DFT results

## SiGe (Cm), at 2 GPa
PET-MAD-S 1.6 (machine-learned potential) results
volume: 21.7 Å³ per atom